First-principles data

* hydrogen interstitial close to the amorphous HfO2/amorphous In2O3 interface, 0.9 Å from interface 1 in a-In2O3, bonded to 1 O for q = +1 and to 2 In for q = -1: HSE06 (remark: one site in one model; shallow levels aren't counted) stable charge q between the valence and conduction band edges of a-In2O3 1 e